Calculated properties

DFT-PBEsol predicts that tetragonal (P42/nmc) ZrO$_{2}$ doped with 6.25 at.% Ce (cation basis) (lattice-matched to the polar phase's (111) plane under +3% biaxial strain, own minimum-energy orientation, cation disorder from a single Zr$_{30}$Ce$_{2}$O$_{64}$ SQS) (remark: not checked against measurements; the tetragonal cell is distorted, and is tetragonal only on average) has a mean optical permittivity of 5.66.
r²SCAN molecular dynamics gives the recoil ejection of Ge from the surface of bare Ge(100), with buckled dimers (p(2×2)) (kick along the outward normal to the Ge atom, which has 3 Ge-Ge bonds to the surface and is outermost, 1.28 nm² cell at 0 K, one trajectory after a recoil of 6.674 eV) a kinetic energy of the Ge along the normal (at 144.48 fs) of 0.79 eV, a kinetic energy of the Ge along the normal (at 177.44 fs) of 0.59 eV and a kinetic energy of the Ge along the normal (at 224.69 fs) of 0.43 eV.